| Formula | System | Functional | Remark | Si–O bond length [Å] | min. Si-C bond distance [Å] | Longest Si–C bond length [Å] | z coordinate relative to the highest non-hydrogen atom of the slab without adsorbate [Å] |
|---|---|---|---|---|---|---|---|
| clean m-HfO₂(1̄11) | Si atom (in C3H9OSi; bonded to O and 3 C) of reacted SiMe3(OH) (split into C3H9OSi (on Hf) and H (on O)), adsorbate coverage of 0.76 per nm² | r2SCAN+rVV10 | other products may be lower | 1.63 | 1.86 | 1.88 | 2.0 |